Simulation summary

WNb₃ (P4/mmm)
functional: DFT (r2SCAN)
calculated E_g: 0.00 eV

V₂O₅ (P4/nmm)
functional: hybrid DFT (HSE06)
calculated E_g: 2.20 eV
experiment: V2O5 (Pmmn): band gap 2.23 eV

Bi2CoPdO5 (P2/m)
functional: r2SCAN+U
calculated E_g: 0.99 eV

Bi2OSe2 (P4/nmm)
functional: r2SCAN+rVV10
calculated E_g: 0.96 eV